First-principles data

aqueous [WO(H2PO4)(OH)2(H2O)2], octahedral, doublet, ligand bound by 1 phosphoryl O, protonated at phosphoryl O ×2; ligand, in any protonation state: phosphate / ωB97M-V/SMD//B3LYP-D4 with 12 explicit outer waters (remark: a structure keeps a stray imaginary mode) / total intrinsic atomic orbital charge on the outer waters 0.27 e
triply charged cation [Bi(C₃H₄N₂)₂(H₂O)₆]³⁺ in water, dodecahedral, singlet, ligand bound by 2 ring N, protonated at ring N ×2; ligand, in any protonation state: imidazole / ωB97M-V/SMD//B3LYP-D4 with 12 explicit outer waters / total intrinsic atomic orbital charge on the outer waters 0.57 e
[Sb(C₆H₄O₇)(H₂O)₂]⁻ in aqueous solution, roughly square pyramidal, singlet, ligand bound by 1 alcohol O and 2 carboxyl O; ligand, in any protonation state: citrate / ωB97M-V/SMD//B3LYP-D4 with 12 explicit outer waters / total intrinsic atomic orbital charge on the outer waters -0.08 e
aqueous [Sr(C2H4NO2)(OH)(H2O)6], dodecahedral, singlet, ligand bound by 1 carboxyl O; ligand, in any protonation state: glycinate / ωB97M-V/SMD//B3LYP-D4 with 12 explicit outer waters / total intrinsic atomic orbital charge on the outer waters -0.24 e
[WF₅(H₂O)]⁻ in aqueous solution, geometry: octahedral, multiplicity: 3 / ωB97M-V/SMD//B3LYP-D4 with 12 explicit outer waters / total intrinsic atomic orbital charge on the outer waters -0.05 e
[NiCl₄(H₂O)₂]⁻ in aqueous solution, octahedral structure, 2S + 1 = 2 / ωB97M-V/SMD//B3LYP-D4 with 12 explicit outer waters / total intrinsic atomic orbital charge on the outer waters -0.09 e
aqueous [Cr(C6H4O2)2(H2O)2]⁻, octahedral, quartet, ligand bound by 4 phenolic O; ligand, in any protonation state: catecholate / ωB97M-V/SMD//B3LYP-D4 with 12 explicit outer waters / total intrinsic atomic orbital charge on the outer waters -0.22 e
aqueous [CrO2(C4H5O6)(OH)], tetrahedral, singlet, ligand bound by 1 alcohol O, protonated at alcohol O and carboxyl O ×2; ligand, in any protonation state: L-tartrate / ωB97M-V/SMD//B3LYP-D4 with 12 explicit outer waters / total intrinsic atomic orbital charge on the outer waters 0.32 e
[Fe(C₃H₄N₂)₂(H₂O)₄]²⁺(aq), octahedral, quintet, ligand bound by 2 ring N, protonated at ring N ×2; ligand, in any protonation state: imidazole / ωB97M-V/SMD//B3LYP-D4 with 12 explicit outer waters / total intrinsic atomic orbital charge on the outer waters 0.45 e
[Bi(H₃SiO₄)₂(H₂O)₃]⁺(aq), roughly square pyramidal, singlet, ligand bound by 2 O, protonated at O ×6; ligand, in any protonation state: silicate / ωB97M-V/SMD//B3LYP-D4 with 12 explicit outer waters (remark: a structure keeps a stray imaginary mode) / total intrinsic atomic orbital charge on the outer waters 0.50 e